Calculated properties

With r2SCAN, we obtain for RhRu (space group P4/mmm) a density of states within about 0.4 eV of the Fermi level of 1.060 states/eV per atom, a shear modulus (Hill average) of 194.9 GPa, a Young's modulus (Hill average) of 483.6 GPa, a Poisson's ratio (Hill average) of 0.241, a longitudinal speed of sound in a polycrystal of 6.771 km/s and a transverse speed of sound in a polycrystal of 3.956 km/s. Calculations on AsCu₂Mn₂Sb (space group P4mm) with PBEsol yield a density of states within about 0.4 eV of the Fermi level of 0.453 states/eV per atom, a spin polarisation near the Fermi level of 0.32 % and a largest spin moment on one atom of 3.298 μB. With r2SCAN, we obtain for iron diindium tetrasulfide (space group I4₁/amd) a density of states within about 0.4 eV of the Fermi level of 0.310 states/eV per atom, a spin polarisation near the Fermi level of -99.91 % and a largest spin moment on one atom of 3.254 μB. Calculations on neutral Liᵢ in AsGa₃PSb (space group P3m1) (24 atoms/cell) with r²SCAN+rVV10 yield a density of states within about 0.4 eV of the Fermi level of 0.148 states/eV per atom. Calculations on Cl substituting for O (next to 1 W) in K2TiWO6 (space group Amm2) (1 in 18) with revPBE yield a density of states within about 0.4 eV of the Fermi level of 0.036 states/eV per atom. With r2SCAN, we obtain for neutral Cᵢ in tantalum digermanide (space group P3₂12) (27 atoms/cell) a density of states within about 0.4 eV of the Fermi level of 0.292 states/eV per atom. Calculations on Al₆NbW (space group Cmmm) with rev-vdW-DF2 (remark: doubtful) yield a density of states within about 0.4 eV of the Fermi level of 0.340 states/eV per atom. Calculations on a vanadium dopant on a Nb site (site 2 of 2) in C₄Nb₂TaTi (space group P4mm) (1 of 8 replaced) with r2SCAN yield a density of states within about 0.4 eV of the Fermi level of 0.332 states/eV per atom. Calculations on CoIrMo₄W₂ (space group Pm) with PBE yield a density of states within about 0.4 eV of the Fermi level of 1.135 states/eV per atom, a spin polarisation near the Fermi level of -7.10 %, a largest spin moment on one atom of 1.086 μB and an energy of mixing from Mo6CoIr and W6CoIr in the Pm-3 structure of -3.978 meV/atom. With PBE+D3(BJ), we obtain for As substituting for Se in HfTiS2Se2 (space group P2/m) (25% As) a density of states within about 0.4 eV of the Fermi level of 0.301 states/eV per atom. Calculations on Al₃CuNiPt (space group P4mm) with r2SCAN yield a density of states within about 0.4 eV of the Fermi level of 0.287 states/eV per atom. With vdW-DF-C09, we obtain for neutral Vac_Hf (site 2 of 3) in Hf₃MoN₆WZr (space group R3) (48 atoms/cell) a density of states within about 0.4 eV of the Fermi level of 0.400 states/eV per atom. With PBE, we obtain for ZrTiN2 (space group P4/mmm) a density of states within about 0.4 eV of the Fermi level of 0.408 states/eV per atom. With r2SCAN, we obtain for Nb_Mo in AgMo (space group P2₁/m) (1 of 16 replaced) a density of states within about 0.4 eV of the Fermi level of 0.521 states/eV per atom. Calculations on Pb_Mo (next to 4 Mo and 4 Ta) in Mo₅Ta (space group Cmmm) (doped with 5% lead) with r2SCAN yield a density of states within about 0.4 eV of the Fermi level of 0.553 states/eV per atom. With PBEsol, we obtain for O_N (site 2 of 4) in Hf₃N₈Nb₅ (space group Pmm2) (1 of 16 replaced) a density of states within about 0.4 eV of the Fermi level of 0.293 states/eV per atom. With rSCAN, we obtain for neutral Vac_Ru in Ru₃Ta (space group Pm-3m) (32 atoms/cell) a density of states within about 0.4 eV of the Fermi level of 1.048 states/eV per atom. With PBE+D3(BJ), we obtain for Rb substituting for K in K (space group Im-3m) (1 in 32) a density of states within about 0.4 eV of the Fermi level of 0.788 states/eV per atom. With PBEsol, we obtain for In substituting for Si (site 3 of 3) in Pt4GeSi3 (space group Pm) (16.7% In) a density of states within about 0.4 eV of the Fermi level of 0.253 states/eV per atom. With AM05, we obtain for B_C in C₂HfTi (space group R-3m) (1 of 14 replaced) a density of states within about 0.4 eV of the Fermi level of 0.181 states/eV per atom. With LDA, we obtain for CHf₂N₂Zr (space group I4/mmm) a density of states within about 0.4 eV of the Fermi level of 0.228 states/eV per atom. Calculations on P_S (site 6 of 8) in MoNbS₈W₂ (space group Cm) (doped with 6.25% phosphorus) with PBE+D3(BJ) yield a density of states within about 0.4 eV of the Fermi level of 0.335 states/eV per atom. Calculations on Mn substituting for Ti (site 2 of 3) in Ti3VSi4 (space group Pmmm) (16.7% Mn) with PBEsol yield a density of states within about 0.4 eV of the Fermi level of 0.696 states/eV per atom, a spin polarisation near the Fermi level of 5.21 % and a largest spin moment on one atom of 1.890 μB. With r2SCAN, we obtain for In_Sn (site 3 of 4) in GeSiSn (space group Pmm2) (doped with 12.5% indium) a density of states within about 0.4 eV of the Fermi level of 0.082 states/eV per atom. With r²SCAN+rVV10, we obtain for AgBi₂IrLu₂ (space group R3m) a density of states within about 0.4 eV of the Fermi level of 0.098 states/eV per atom. Calculations on AuIP₂ (space group Pmma) with r2SCAN yield a density of states within about 0.4 eV of the Fermi level of 0.476 states/eV per atom. With PBE, we obtain for a neutral Al-on-Ru antisite in RuNiAl2 (space group P4/mmm) (32-atom cell) a density of states within about 0.4 eV of the Fermi level of 0.368 states/eV per atom. Calculations on neutral Vac_C (site 1 of 2) in ε-tungsten hemicarbide (27 atoms/cell) with PBEsol yield a density of states within about 0.4 eV of the Fermi level of 0.490 states/eV per atom. With PBE, we obtain for neutral Hᵢ in zirconium(III) nitride (space group I4/mmm) (-3% biaxial strain in the (001) plane, 32-atom supercell) a density of states within about 0.4 eV of the Fermi level of 0.297 states/eV per atom. Calculations on a 2D sheet of AlI₂Pd₅ with r2SCAN (remark: doubtful) yield a density of states within about 0.4 eV of the Fermi level of 0.400 states/eV per atom. Calculations on C_B in chromium monoboride (space group Cmcm) (1 of 12 replaced) with PBEsol yield a density of states within about 0.4 eV of the Fermi level of 0.686 states/eV per atom. Calculations on Pt4NiPd3Si8 (space group Pm) with RPBE yield a density of states within about 0.4 eV of the Fermi level of 0.287 states/eV per atom and an energy of mixing from PtNiSi2 and PtPdSi2 in the Pm structure of 2.016 meV/atom.